Computed values

At the r2SCAN level, TiNbGeC (space group P-6m2, no. 187) shows a L* value of 74, a CIELAB a* of 2, a CIELAB b* of 0.00 and a C* of 2.
At the r2SCAN level, SrLa<sub>2</sub>MgIr (space group P4/mmm, no. 123) shows a L* value of 79, a CIELAB a* of -6, a CIELAB b* of 7 and a C* of 9.